{"compound": "TaNbO5", "space_group": "No. 26", "method": "DFT-LDA", "average distance from Nb to its 5 nearest neighbors [Å]": 1.909}
{"compound": "BNbO4", "space_group": "I41/amd", "method": "GGA-PBE", "remark": "doubtful: it includes the strain energy of another functional's geometry", "ΔEf [eV/atom]": -2.57}
{"compound": "Ba3SrCl8", "space_group": "No. 221", "method": "HSE", "remark": "doubtful: it includes the strain energy of another functional's geometry", "mixing enthalpy with respect to Fm-3m SrCl2 and Fm-3m BaCl2 [meV/atom]": 5.346}
{"compound": "SiS2O6", "space_group": "P21/c", "method": "r²SCAN", "computed VBM–CBM gap [eV]": 5.94}
{"compound": "(10-10) zirconium mononitride surface", "space_group": "No. 194", "system": "8.2 Å slab", "method": "GGA-PBEsol", "remark": "doubtful", "density of electronic states g(E) within roughly 0.2 eV on either side of the Fermi level [states/eV per atom]": 0.358}
{"compound": "(111) platinum surface", "space_group": "No. 225", "system": "6.8 Å slab", "method": "GGA-PBE", "density of electronic states g(E) within roughly 0.2 eV on either side of the Fermi level [states/eV per atom]": 2.091}
{"compound": "(11-20) TiSiC2 surface", "space_group": "No. 156", "system": "9.7 Å slab", "method": "RPBE", "valence band maximum below the vacuum level [eV]": 4.07}
{"compound": "Sn3SiO8", "space_group": "No. 65", "system": "Cl_O center (next to 1 Si and 2 Sn), 1 in every 16 substituted", "method": "GGA-PBEsol", "computed largest Eg near the Fermi energy [eV]": 0.723, "computed gap between the highest occupied and lowest unoccupied levels [eV]": 0.000}
{"compound": "Ga5Al2Sb7", "space_group": "No. 44", "system": "neutral Vac_Ga center (site 2 of 3), 28-atom host supercell", "method": "HSE", "computed largest Eg near the Fermi energy [eV]": 0.550, "computed gap between the highest occupied and lowest unoccupied levels [eV]": 0.000}
{"compound": "TiMoN2", "space_group": "No. 164", "system": "neutral Ti_Mo center, 36-atom supercell, elemental reference states", "method": "PET-OMAD-S (machine-learned potential)", "E_f [eV]": -2.20}
{"compound": "AuInTe2", "space_group": "No. 160", "system": "Si_In center, doped with 14.3% silicon", "method": "GGA-PBEsol", "density of electronic states g(E) within roughly 0.4 eV on either side of the Fermi level [states/eV per atom]": 0.237}
{"compound": "TaNbN", "space_group": "P4/nmm", "system": "(100) surface, 4.7 Å film", "method": "GGA-PBE", "work function φ [eV]": 3.84}
{"compound": "Ti5Te4", "space_group": "No. 87", "system": "neutral Vac_Ti center (12-fold site), 27-atom simulation cell, Te-rich chemical potentials", "method": "PET-OMAD-S (machine-learned potential)", "E_f [eV]": 0.58}
{"compound": "CuCrSe2", "space_group": "R3m", "system": "(11-20) surface, 3.7 Å film", "method": "vdW-DF2", "net magnetization [μB/atom]": 0.75}
{"compound": "(110) rock-salt lead(II) telluride surface", "space_group": "No. 225", "system": "4.6 Å slab", "method": "GGA-PBEsol", "conduction band minimum below the vacuum level [eV]": 3.66, "measured": "PbTe (cubic, Fm-3m): electron affinity 4.6 eV (298 K)"}
{"compound": "IrPtCoAl3", "space_group": "P4mm", "system": "(110) surface, 4.1 Å film", "method": "GGA-PBEsol", "computed VBM–CBM gap [eV]": 0.00}